Simulation summary

According to r²SCAN, B10CoLa2 [Pbam, no. 55] has a B 2p electron count per atom (filled states) of 2.4 and a barycentre of the filled part of the B 2p band referenced to the Fermi energy of -4.80 eV.